At the SevenNet-l3i5 (machine-learned potential) level, L12 Pt3In (ε_biax = +0.8% in the (111) plane) shows an elastic strain energy of 1.606 meV/atom and a mean in-plane stress (negative in compression) of 1.880 GPa.

According to PW91, SnGe6Si (P3m1) (+3% uniaxial strain along [0001]) has a calculated Eg of 0.00 eV.

At the revPBE level, hexagonal Au2In (P63/mmc, #194) shows a heat of formation of -0.11 eV per atom.

According to GFN1-xTB (tight binding), W2S3Se (Cm) has an orientationally averaged effective hole mass (harmonic average) of 0.635 m₀.